With harmonic transition-state theory on rev-vdW-DF2, we obtain for the surface reaction CH2NH_ads → CH2_ads + NH_ads on CoSi2(111), Si termination (remark: this method missed its lab check on barriers; the barrier may be too low, as DFT didn't follow the whole path) a log10 of the forward rate constant in s⁻¹ (200 °C) of 2.4, a log10 of the forward rate constant in s⁻¹ (300 °C) of 4.4, a log10 of the forward rate constant in s⁻¹ (400 °C) of 5.7, a log10 of the backward rate constant in s⁻¹ (300 °C, per site at unit coverages) of 6.0 and a log10 of the reaction probability per collision from the gas (300 °C) of -0.3.